Simulation summary

| Compound | Space group | Case | Theory | Remark | Result |
|---|---|---|---|---|---|
| amorphous Ga-Zn mixed oxide with a molar Ga-to-Zn ratio of 1:5 | - | O atom (bonded to 3 Zn; 3.97 Å from the defect) at an O vacancy holding two H (charge +2; as one H on metal and a hydroxyl; the missing O was bonded to 2 Ga and 1 Zn; nearest metals Ga at 1.7 Å, Zn at 2.0 Å, Ga at 2.9 Å, Zn at 3.0 Å and Ga at 3.3 Å) | HSE06 on r2SCAN geometries | such values missed their lab check; a learned potential made the glass | ¹⁷O QCC (C_Q) 5.05 MHz |
| bixbyite In2O3 | - | Mo_In-Si_In pair, charge +2, C1 symmetry, local vibrational mode: the 2nd highest of 4 found about its light atoms | r2SCAN | its lab check passed, but had no case like this | mode frequency (harmonic) 753 cm^-1; ω_harm (defect ²⁸Si → ³⁰Si) 745 cm^-1 |
| Si2N2O | Cmc21 | C on N's site next to P on Si's site, charge -1, spin 1/2, about C1 symmetry, nucleus: O with 1 Si at 1.63 Å and 1 P at 1.74 Å, 1.74 Å from the atom with the most spin | HSE06 | this charge is never the stable one | oxygen-17 hyperfine interaction tensor eigenvalue closest to zero -94.6 MHz; principal component of A(¹⁷O) with the second-largest magnitude -96.5 MHz; principal component of A(¹⁷O) with the largest absolute value -172 MHz; core-polarization contribution to the ¹⁷O isotropic hyperfine coupling constant 19.4 MHz |
| non-crystalline In–Ga–Zn oxide with [In]:[Ga]:[Zn] = 1:3:2 | - | O atom (neighbours Ga at 1.93 Å (which has 4 O), Zn at 2.02 Å (4 O), Zn at 2.02 Å (4 O), In at 2.11 Å (4 O); 3.98 Å from the defect) at an O vacancy (charge 0; the missing O was bonded to 1 In, 2 Ga and 1 Zn; nearest metals In at 1.6 Å, Ga at 2.0 Å, Zn at 2.1 Å, Ga at 2.2 Å and Zn at 3.6 Å), 1 eV broadening applied, energy calibrant: measured ZnO peak | r2SCAN with half a core hole | such values missed their lab check; a learned potential made the glass | leading-edge position of the O K-edge XAS at σ_abs = 0.25 Mb 532.23 eV; center of gravity of the O K-edge absorption from 528 to 548 eV 539.10 eV; O K-edge XANES peak energy (peak 1 of 3) 536.3 eV; O K-edge XAS peak position (peak 2 of 3) 539.9 eV; O K-edge absorption peak energy (3rd of 3 peaks) 543.7 eV |
| β-Si3N4(0001) (clean surface) | - | etch step *Si + *NH2 + HBr(g) → *Si-Br + NH3(g) (HBr turning NH2 into NH3; once the site has reacted with 2 HBr), simulation cell of 1.50 nm² | transition-state theory on RPBE//r2SCAN+rVV10 | not checked against measurements; the surface is metastable, as it has a lower form | log10 of the reaction rate per free site in s⁻¹ from the gas phase at 1 Torr and 250 °C -2.1; log10 of the reaction rate per free site in s⁻¹ from the gas phase at 1 Torr and 600 °C 0.0; log₁₀ of the surface reaction rate constant k (s⁻¹) from the adsorbed state at 25 °C 1.8; log₁₀ of the surface reaction rate constant k (s⁻¹) from the adsorbed state at 250 °C 6.6 |
| amorphous In-Ga mixed oxide with a molar In-to-Ga ratio of 1:5 | - | Ga atom (bonded to 5 O; 3.82 Å from the defect) at an O vacancy holding one H (charge +1; as H on metal; the missing O was bonded to 3 Ga; nearest metals Ga at 1.9 Å, Ga at 2.1 Å, Ga at 2.4 Å, Ga at 3.4 Å and Ga at 3.6 Å) | r2SCAN | not checked against measurements; a learned potential made the glass; includes a lasting rearrangement of the glass; without the cell's charged background, about 0.2 eV higher per unit of positive charge; with the core hole its sign may differ | initial-state ΔBE(Ga 1s) vs. the Ga mean in the defect-free film 0.04 eV; ΔEB(Ga 1s, initial state) with respect to the same site in the defect-free cell 0.15 eV |
| cyclo[CH(O)CHCHCHCH](ads) + O(ads) → cyclo[CCHCH(O)CHCH](ads) + OH(ads) on Rh(100) | - | - | harmonic transition-state theory on r2SCAN+rVV10//rev-vdW-DF2 | the same calculation in rev-vdW-DF2 missed its lab check on barriers | log10 of the forward rate coefficient in s⁻¹ per surface site at 200 °C, for unit coverages of the reactants -2.3; log10 of the forward rate coefficient in s⁻¹ per surface site at 300 °C, for unit coverages of the reactants 0.3; log10 of the forward rate coefficient in s⁻¹ per surface site at 400 °C, for unit coverages of the reactants 2.1; log10(k_rev/s⁻¹) at 300 °C, per site at unit coverages 3.8 |
| Cl⁻ production by DEA to gas-phase WF2Cl4 with WF2Cl3 as the neutral fragment | - | - | CCSD(T)//ωB97X-D3(BJ) | not checked against measurements; some of this molecule's thresholds have a large triples correction | 0 K thermochemical threshold energy -1.18 eV |
| reaction Ir(MeCp)(chd)* → Ir(cyclo[C(CH2)CHCHCHCH])(chd)* + H* on Ir(211) precovered with 7.7 CO per nm² | - | 1.82 nm² cell, chd: 1,3-cyclohexadiene | r2SCAN+rVV10//rev-vdW-DF2 | the same calculation in rev-vdW-DF2 missed its lab check on clean surfaces' barriers; it binds differently on the clean surface | ΔEa,app (covered − clean), with gas-phase reference states 2.21 eV |
| MoN | Pnma | interstitial Cl, most stable site, Cl takes a site of N and pushes that atom out, Cl next to 6 Mo and 7 N, host N displaced off the lattice sites, Cl taken from Cl2 gas | r2SCAN | not checked against measurements; the defect's cell may have distorted, which slightly raises its energy; the small cell strains the interstitial, raising its energy | solution energy without ZPE correction 5.76 eV; E_sol (with ZPE) 5.81 eV |
| corundum (Al2O3) | - | N_O-V_O pair, overall spin moment 0 μB when the defect charge is +3, 1 μB when it is +2, metastable arrangement when it is +2 | r2SCAN | it has rearranged away from the named sites; this method missed its lab check | trap level Et − Ev (3+/2+) 0.22 eV; trap depth Ec − Et (3+/2+) 6.93 eV |
| non-crystalline In–Ga–Zn oxide with [In]:[Ga]:[Zn] = 4:1:1 | - | O atom (of a hydroxyl; neighbours Ga at 1.94 Å (which has 4 O), In at 2.20 Å (3 O), In at 2.32 Å (6 O); H at 1.019 Å; 1.02 Å from the defect) at interstitial H (charge -1; as a hydroxyl; nearest metals Ga at 2.5 Å, Ga at 2.5 Å, In at 2.6 Å, In at 2.7 Å and In at 2.8 Å) | HSE06 on r2SCAN geometries | such values missed their lab check; a learned potential made the glass; the structure isn't a minimum in HSE06; metals trap two of the electrons, and in HSE06 such forms are almost never as stable as charge +1; the sign means little, as η is near 1 | ¹⁷O QCC (C_Q) -3.87 MHz; ηQ 1 |
| near-interface H interstitial in HfSiO4/Si(001) | - | 0.1 Å into the Si from interface 1, the upper (001) face of Si against HfSiO4, bonded to 1 O at charge +1, bonded to 1 Si at charge -1 | HSE06 | one site in one model | spin-only total magnetic moment of the supercell, charge state +1 0.00 μB; shortest bond distance from the H atom, to a neighbouring O, charge state +1 0.968 Å; intrinsic atomic orbital (IAO) partial charge of H in charge state +1 0.41 e |
| Ta | P42/mnm | Ag on Ta's site, the lowest of the inequivalent sites | r2SCAN | not checked against measurements | dissolution energy of Ag, referenced to bulk Ag 0.79 eV |
| GaP | - | V_P-H_i pair, charge -1, spin 1/2, about Cs symmetry, nucleus: Ga with 1 H at 2.29 Å and 3 P at 2.39 to 2.40 Å, with the most spin | DD-PBE0 on HSE06 geometries | the isotropic part lacks core polarization | isotropic hyperfine parameter a(⁶⁹Ga) 2260 MHz; anisotropic part (A∥ − a_iso)/2 of the ⁶⁹Ga hyperfine interaction 68.2 MHz |
| non-crystalline In–Ga–Zn oxide with [In]:[Ga]:[Zn] = 1:1:2 | - | Ga atom (neighbours O at 1.89, 1.94, 1.99 and 2.00 Å; H at 1.66 Å; nearest metal Zn at 3.14 Å; 1.66 Å from the defect) at an O vacancy with one H 2.2 Å away (charge -1; as H on metal; the missing O was bonded to 2 Ga and 1 Zn; the metals nearest to the vacant site are Ga at 1.6 Å, Zn at 1.7 Å, Ga at 2.7 Å, Zn at 3.1 Å and Zn at 3.2 Å) | r2SCAN | not checked against measurements; a learned potential made the glass; metals trap two of the electrons, and in HSE06 such forms are almost never as stable as charge +1; includes a lasting rearrangement of the glass; without the cell's charged background, about 0.2 eV higher per unit of positive charge; with the core hole its sign may differ | initial-state ΔBE(Ga 1s) vs. the Ga mean in the defect-free film 0.04 eV; ΔEB(Ga 1s, initial state) with respect to the same site in the defect-free cell -0.33 eV |